| compound | space group | functional | computed energy gap [eV] |
|---|---|---|---|
| orthorhombic N₄NbTaZr₂ | Pmm2 | AM05 | 0.0 |
| hexagonal AlN₂RuTi₄ | P6̄m2 | PBEsol+DMFT | 0.0 |
| orthorhombic H₄NaSc | Cmcm | r2SCAN | 1.9 |
| monoclinic AlGaIn₃P₅ | Cm | DD-RSH-CAM | 2.0 |